Computed values

| formula | symmetry | method | result |
|---|---|---|---|
| Tl2SrCr2O8 | No. 166 | r²SCAN | single-crystal elastic constant C11 51.2 GPa; single-crystal elastic constant C12 44.0 GPa; single-crystal elastic constant C13 27.2 GPa; single-crystal elastic constant C33 61.0 GPa; single-crystal elastic constant C44 13.0 GPa; single-crystal elastic constant C14 3.1 GPa |
| Ca3Al2As4 | No. 58 | r²SCAN | single-crystal elastic constant C44 50.7 GPa; single-crystal elastic constant C55 40.2 GPa; single-crystal elastic constant C66 29.4 GPa |
| Sr2NiRuGa6 | C2/m | r²SCAN | single-crystal elastic constant C44 72.6 GPa; single-crystal elastic constant C55 52.8 GPa; single-crystal elastic constant C66 50.6 GPa; single-crystal elastic constant C15 27.2 GPa; single-crystal elastic constant C25 -28.3 GPa; single-crystal elastic constant C35 10.8 GPa |
| germanium ditelluride | No. 43 | r²SCAN+rVV10 | single-crystal elastic constant C11 32.8 GPa; single-crystal elastic constant C12 9.1 GPa; single-crystal elastic constant C13 12.3 GPa; single-crystal elastic constant C22 42.8 GPa; single-crystal elastic constant C23 8.6 GPa; single-crystal elastic constant C33 26.6 GPa |
| YAsO | No. 44 | r²SCAN | single-crystal elastic constant C44 16.0 GPa; single-crystal elastic constant C55 91.4 GPa; single-crystal elastic constant C66 12.9 GPa |
| Ca2YRuO6 | No. 14 | r²SCAN | single-crystal elastic constant C44 75.5 GPa; single-crystal elastic constant C55 58.7 GPa; single-crystal elastic constant C66 93.8 GPa; single-crystal elastic constant C15 -2.4 GPa; single-crystal elastic constant C25 13.2 GPa; single-crystal elastic constant C35 -11.8 GPa |
| Sr3Cu2Sc2O5S2 | No. 139 | r²SCAN | single-crystal elastic constant C11 182 GPa; single-crystal elastic constant C12 104 GPa; single-crystal elastic constant C13 63.6 GPa; single-crystal elastic constant C33 117 GPa; single-crystal elastic constant C44 51.6 GPa; single-crystal elastic constant C66 69.8 GPa |
| Sr5Au2O8 | I4/mmm | r²SCAN | single-crystal elastic constant C11 161 GPa; single-crystal elastic constant C12 130 GPa; single-crystal elastic constant C13 36.2 GPa; single-crystal elastic constant C33 196 GPa; single-crystal elastic constant C44 28.9 GPa; single-crystal elastic constant C66 83.6 GPa |
| MnFeSi2O6 | C2/c | r²SCAN+U | single-crystal elastic constant C46 2.8 GPa |
| Hf5ZrN5 | No. 12 | r²SCAN | single-crystal elastic constant C11 448 GPa; single-crystal elastic constant C12 146 GPa; single-crystal elastic constant C13 160 GPa; single-crystal elastic constant C22 441 GPa; single-crystal elastic constant C23 127 GPa; single-crystal elastic constant C33 467 GPa |
| Ni5Pt4Cu | No. 12 | r²SCAN | single-crystal elastic constant C44 123 GPa; single-crystal elastic constant C55 67.0 GPa; single-crystal elastic constant C66 111 GPa; single-crystal elastic constant C15 20.3 GPa; single-crystal elastic constant C25 4.8 GPa; single-crystal elastic constant C35 -32.4 GPa |
| O'3-sodium nickelate | - | r²SCAN+U | single-crystal elastic constant C44 72.3 GPa; single-crystal elastic constant C55 73.2 GPa; single-crystal elastic constant C66 87.4 GPa; single-crystal elastic constant C15 0.5 GPa; single-crystal elastic constant C25 21.8 GPa; single-crystal elastic constant C35 10.4 GPa |
| BaMn(PO4)F2 | No. 14 | r²SCAN+U | single-crystal elastic constant C11 135 GPa; single-crystal elastic constant C12 47.3 GPa; single-crystal elastic constant C13 89.3 GPa; single-crystal elastic constant C22 111 GPa; single-crystal elastic constant C23 57.4 GPa; single-crystal elastic constant C33 123 GPa |
| YFe2AsN | No. 63 | r²SCAN | single-crystal elastic constant C44 79.1 GPa; single-crystal elastic constant C55 83.7 GPa; single-crystal elastic constant C66 75.7 GPa |
| Rb2IrF6 | No. 164 | r²SCAN | single-crystal elastic constant C11 51.6 GPa; single-crystal elastic constant C12 25.3 GPa; single-crystal elastic constant C13 19.0 GPa; single-crystal elastic constant C33 42.0 GPa; single-crystal elastic constant C44 13.9 GPa; single-crystal elastic constant C14 -2.1 GPa |
| L12 TaIr3 | - | r²SCAN | single-crystal elastic constant C11 585 GPa; single-crystal elastic constant C12 235 GPa; single-crystal elastic constant C44 276 GPa |